{"compound": "intermetallic TaNb2Mn3", "space_group": "P4/mmm, No. 123", "method": "LDA", "average volume per atom [Å³/atom]": 13.5}